According to HSE06, In2SnTe4S (space group P1) (remark: doubtful: it includes the strain energy of another functional's geometry) has a mixing energy relative to In2SnS5 and In2SnTe5 in the P1 structure of 17.19 meV atom⁻¹.